Calculated properties

| Formula | Symmetry | Theory | Remark | Energy of mixing from LaSF and LuSF in the P63/mmc structure [meV/atom] |
|---|---|---|---|---|
| LaLuS2F2 | C2/m | GGA-PBEsol | doubtful: the cell and its end members may not have kept one structure | 21.07 |